First-principles data

| crystal | case | theory | remark | lattice thermal conductivity at 300 K (with only the defect's mass change) [W/(m K)] |
|---|---|---|---|---|
| zinc-blende SiC | Se dopant on a C site, net charge +1, 1 unpaired e⁻, 1E20 defects/cc, free-carrier scattering omitted | HSE06 (partly with r²SCAN force constants) + T-matrix and Boltzmann transport | the same calculation in r2SCAN missed its lab check on dopants that give free carriers; leaves out scattering by the defect's spin or reorientation; may not be converged in the phonon mesh | 236 |